## trigonal Ba3 Mn1 O6 Sb2 [P-3m1, No. 164]
r2SCAN results
c13: 29.64 GPa
c33: 168.8 GPa
c44: 37.02 GPa
largest on-site spin moment: 4.253 μ_B
Poisson's ratio (Hill): 0.247
longitudinal wave speed cL in a polycrystal: 4.650 km s⁻¹

## MnFePtNi3 [P4mm]
PBEsol results
c13: 177.2 GPa
c33: 254.4 GPa
c44: 118.0 GPa
largest on-site spin moment: 3.253 μ_B
Poisson's ratio (Hill): 0.322
longitudinal wave speed cL in a polycrystal: 5.079 km s⁻¹

## trigonal Ba2 S3 Sr1 [P-3m1, No. 164]
PBEsol results
c13: 35.02 GPa
c33: 76.80 GPa
c44: 37.28 GPa
Poisson's ratio (Hill): 0.257
longitudinal wave speed cL in a polycrystal: 4.502 km s⁻¹
vt (polycrystal): 2.576 km s⁻¹

## trigonal Ca1 Cl6 Sb1 Tl1 [P312, No. 149]
PBEsol results
c13: 12.29 GPa
c33: 14.14 GPa
c44: 7.51 GPa
Poisson's ratio (Hill): 0.345
longitudinal wave speed cL in a polycrystal: 2.646 km s⁻¹
vt (polycrystal): 1.287 km s⁻¹